Computed values

Compound; Space group; Case; Method; Remark; Vertical defect-to-conduction-band transition energy, initial charge 0 [eV]
monoclinic HfO2; P2_1/c, monoclinic; Hf-site P (PHf), overall spin moment 0 μB when the defect charge is +1, 1 μB when it is 0, metastable arrangement when it is +1; HSE06 hybrid DFT; "one charge is never the lowest (negative U); such energies were too low in their lab check"; 5.23